Calculated properties

## wurtzite GaN (P6₃mc), Cd–As complex (Cd_Ga–As_N), charge 0, spin 1/2, about Cs symmetry, nucleus: Ga with 4 N at 1.91 to 1.97 Å, 3.31 Å from the atom with the most spin
HSE06 results
remark: the isotropic part lacks core polarization
⁶⁹Ga isotropic hyperfine coupling: -10.7 MHz
axial hyperfine coupling constant b of ⁶⁹Ga (with A∥ = a + 2b): 0.33 MHz